Computed values

r2SCAN run on AlInSc2 in P4/mmm, no. 123 finished: shortest Sc–Al distance = 2.99 Å, shortest In–In bond length = 3.12 Å
r2SCAN run on AsCMn3 in Cmcm, no. 63 finished: shortest Mn–C distance = 1.96 Å, shortest Mn–As distance = 2.56 Å
r2SCAN+U run on CeCl4Ra in C2/c, no. 15 finished: shortest Ce–Cl distance = 3.00 Å, shortest Ra–Cl distance = 3.24 Å
r2SCAN run on AgBCaNi3 in P6/mmm, no. 191 finished: shortest Ni–B distance = 1.99 Å, shortest Ni–Ag distance = 2.67 Å, shortest Ca–Ni distance = 2.89 Å, shortest Ca–Ag distance = 2.97 Å
r2SCAN+rVV10 run on STe4Y5 in I4/mmm, no. 139 finished: shortest Y–S distance = 2.62 Å, shortest Y–Te distance = 3.01 Å
r2SCAN run on Ag4Gd4Rb2S9 in C2/m, no. 12 finished: shortest Ag–S distance = 2.51 Å, shortest Gd–S distance = 2.77 Å, shortest Rb–S distance = 3.30 Å
r2SCAN run on Ti6VAl3 in P21/m finished: shortest Ti–V distance = 2.67 Å, shortest Ti–Al distance = 2.73 Å, shortest Ti–Ti bond length = 2.78 Å
r2SCAN run on Sr5Pt2Au in I4/mcm finished: shortest Pt–Pt bond length = 2.81 Å, shortest Sr–Pt distance = 3.14 Å, shortest Sr–Au distance = 3.47 Å
r2SCAN run on Ba2SiN2 in Cmce finished: shortest Si–N distance = 1.70 Å, shortest Ba–N distance = 2.77 Å
r2SCAN run on Ba2ThF8 in I4/mmm finished: shortest Th–F distance = 2.34 Å, shortest Ba–F distance = 2.68 Å
r2SCAN+U run on BCaO5W in C2/c, no. 15 finished: shortest B–O distance = 1.49 Å, shortest W–O distance = 1.90 Å, shortest Ca–O distance = 2.23 Å
r2SCAN+rVV10 run on S8ScTl4Y3 in R-3m, no. 166 finished: shortest Sc–S distance = 2.64 Å, shortest Y–S distance = 2.73 Å, shortest Tl–S distance = 3.18 Å
r2SCAN run on Na2O6Rb3Re in C2/m, no. 12 finished: shortest Re–O distance = 1.89 Å, shortest Na–O distance = 2.26 Å, shortest Rb–O distance = 2.78 Å
r2SCAN run on AlHfRh2 in I4/mmm, no. 139 finished: shortest Rh–Al distance = 2.72 Å, shortest Rh–Hf distance = 2.72 Å
r2SCAN+rVV10 run on Se3Sn2Tl2 in C2/m, no. 12 finished: shortest Sn–Se distance = 2.69 Å, shortest Tl–Se distance = 3.04 Å
r2SCAN+rVV10 run on GeSe4Tl4 in C2/c, no. 15 finished: shortest Ge–Se distance = 2.36 Å, shortest Tl–Se distance = 3.02 Å
r2SCAN run on Mg2AgAu2 in C2/m finished: shortest Mg–Au distance = 2.76 Å, shortest Mg–Ag distance = 2.77 Å
r2SCAN+U run on Fe3O14P4 in P1, no. 1 finished: shortest P–O distance = 1.49 Å, shortest Fe–O distance = 1.90 Å
r2SCAN run on GaIr4Si3Zr2 in P-4m2, no. 115 finished: shortest Ir–Si distance = 2.27 Å, shortest Ir–Ga distance = 2.43 Å, shortest Zr–Ir distance = 3.05 Å
r2SCAN run on C2Ga2Nb3V in P3m1, no. 156 finished: shortest V–C distance = 2.05 Å, shortest Nb–C distance = 2.17 Å, shortest V–Ga distance = 2.70 Å, shortest Nb–Ga distance = 2.82 Å
r2SCAN+rVV10 run on Br2HgIK in P21/m, no. 11 finished: shortest Hg–Br distance = 2.58 Å, shortest Hg–I distance = 2.70 Å, shortest K–Br distance = 3.29 Å
r2SCAN run on CsHfNaO3 in Cmcm, no. 63 finished: shortest Hf–O distance = 1.90 Å, shortest Na–O distance = 2.39 Å, shortest Cs–O distance = 3.01 Å
r2SCAN run on Au6BiSn2 in C2/c, no. 15 finished: shortest Au–Sn distance = 2.73 Å, shortest Au–Bi distance = 3.04 Å
r2SCAN run on Ba2Ga3Mg4Zn in P-4m2, no. 115 finished: shortest Mg–Ga distance = 2.77 Å, shortest Mg–Zn distance = 2.77 Å, shortest Ba–Ga distance = 3.67 Å
r2SCAN+rVV10 run on In3Se2S2 in C2/m finished: shortest In–S distance = 2.57 Å, shortest In–Se distance = 2.64 Å
r2SCAN run on Gd2Ge2O7 in P-1 finished: shortest Ge–O distance = 1.72 Å, shortest Gd–O distance = 2.25 Å
r2SCAN run on CuIrMnS4 in Imma, no. 74 finished: shortest Cu–S distance = 2.27 Å, shortest Ir–S distance = 2.37 Å, shortest Mn–S distance = 2.38 Å
r2SCAN run on La3N6W2 in I4/mmm, no. 139 finished: shortest W–N distance = 1.94 Å, shortest La–N distance = 2.46 Å
r2SCAN run on Eu3N6Ta2 in I4/mmm, no. 139 finished: shortest Ta–N distance = 1.90 Å, shortest Eu–N distance = 2.41 Å
r2SCAN run on Cu2Ga4Sr3 in C2/m, no. 12 finished: shortest Cu–Ga distance = 2.45 Å, shortest Sr–Ga distance = 3.27 Å
r2SCAN run on Mg5Ga12Al2 in C2/m finished: shortest Ga–Ga bond length = 2.57 Å, shortest Ga–Al distance = 2.67 Å, shortest Mg–Ga distance = 2.84 Å
r2SCAN run on Ca5Pd2 in C2/c, no. 15 finished: shortest Ca–Pd distance = 2.91 Å